DFT-PBEsol run on BiSb₃Ge₂O₁₀ (space group P1) (remark: doubtful: the cell and its end members may not have kept one structure) finished: mixing energy relative to Bi₂GeO₅ and Sb₂GeO₅ in the Cmc21 structure = -1.484 meV atom⁻¹
hybrid DFT (HSE06) run on BiSbGeO₅ (space group Cm) (remark: doubtful: it includes the strain energy of another functional's geometry) finished: mixing energy relative to Bi₂GeO₅ and Sb₂GeO₅ in the Cmc21 structure = 3.864 meV atom⁻¹